First-principles data

Calculations on a surface N atom (bonded to 5 Ti, and to Si of the adsorbate; 0.2 Å above the adsorbate-free surface's top heavy atom) beside the adsorbed product of the step SiH2(NHtBu)2 → SiH2(NHtBu)* + NHtBu* on bare TiN(100) (coverage 0.86 per nm²) with RPBE ΔSCF on r2SCAN+rVV10 geometries (remark: its lab check passed, but had no case like this; the program warned about the relaxation's electronic state; the product may have lower forms) yield a N 1s core-level binding energy (CLBE, Fermi-level reference, aligned to one measured peak) of 397.73 eV and a ΔEB(N 1s) relative to the substrate line of 0.51 eV.
With r2SCAN ΔSCF on r2SCAN+rVV10 geometries, we obtain for an N atom (bonded to 2 C and Hf, and to Si of the surface) of intact adsorbed HfCp(NMe2)3 on a-SiO2 (4.1 F/nm²) (surface coverage 0.69 nm⁻²) (remark: its lab check passed, but had no case like this; one small patch, and a learned potential made the glass; the surface is metastable, as it has a lower form) a N 1s BE (vs. E_vac of the adsorbate-free surface, one-point calibration to experiment) of 404.97 eV.